Calculated properties

Q: What does r²SCAN give for AuSnIrSe3 (Cmcm)?
A: The closest Ir–Se contact distance is 2.51 Å, the closest Au–Se contact distance is 2.55 Å and the closest Sn–Se contact distance is 2.75 Å.

Task: estimate the r²SCAN result for La2Ti3O9 (P63/m).
Answer: closest Ti–O contact distance 1.79 Å and closest La–O contact distance 2.39 Å